First-principles data

Formula	System	Theory	Remark	Fermi contact hyperfine coupling a_iso of ¹⁷O [MHz]	A_dip(¹⁷O) (A∥ = A_iso + 2A_dip) [MHz]	Voronoi spin population of the atom [electrons]
ferroelectric orthorhombic hafnium dioxide	complex of a Ti substitutional on Hf and the O self-interstitial, charge +1, spin 1/2, about C1 symmetry, nucleus: O with 1 O at 1.31 Å, 1 Ti at 2.16 Å and 1 Hf at 2.22 Å, part of the defect and with the most spin	DD-PBE0 on HSE06 geometries	this charge is never the stable one; the electron may be partly the host's own	-39.9	-88.4	0.491